crystal & space group & case & functional & remark & principal ¹³C hyperfine value (smallest in size) [MHz] & principal ¹³C hyperfine value (middle in size) [MHz] & principal ¹³C hyperfine value (largest in size) [MHz] & core-polarization part of the isotropic ¹³C hyperfine coupling [MHz] \\
\hline
4H-carborundum & P6$_{3}$mc, #186 & Co$_\text{Si}$, 4H polytype, charge 0, spin 1/2, on the hexagonal site of Si, about Cs symmetry, nucleus: C with 4 Si at 1.87 to 1.89 Å, 4.76 Å from the atom with the most spin & hybrid DFT (HSE06) & may be spin-contaminated & 5.02 & 5.09 & 7.64 & -0.55 \\